Computed values

Within scalar-relativistic r²SCAN, the isolated neutral Br–Au diatomic system (lowest potential curve found, separated-atom asymptote set to zero) (remark: not checked against measurements) is found to have an interaction energy (1.4 Å apart) of 33.72 eV, an interaction energy (1.5 Å apart) of 20.20 eV, an interaction energy (1.6 Å apart) of 11.42 eV, an interaction energy (1.8 Å apart) of 2.075 eV, an interaction energy (2 Å apart) of -1.586 eV and an interaction energy (2.2 Å apart) of -2.748 eV.